Computed values

Calculations on Cs3KHf2O6 [P-1] with r²SCAN yield a r2SCAN electronic dielectric constant of 3.18.
With r²SCAN+rVV10, we obtain for CsBiSb [Fmmm] a net magnetization of 0.00 μB/atom.